Calculated properties

Ca1 I1 P1 Sr1 (R3m, No. 160) | hybrid DFT (HSE06) | cell parameter a 4.416 Å | unit-cell parameter c 22.98 Å
Mo1 Pt2 Se8 V1 (P2, No. 3) | r2SCAN+rVV10 (remark: doubtful) | cell parameter a 5.973 Å | b lattice parameter 6.940 Å | unit-cell parameter c 6.223 Å
ordered Si0.5Sn0.5 (Pmna, No. 53) | DFT (r2SCAN) | cell parameter a 4.191 Å | b lattice parameter 8.543 Å | unit-cell parameter c 5.943 Å | ρ_calc 4.582 g/cc | average nearest-neighbor distance 2.488 Å | d_min (non-H atoms only) 2.376 Å
LaRuIn5 (P4/mmm) | DFT (r2SCAN) | cell parameter a 4.699 Å | unit-cell parameter c 7.683 Å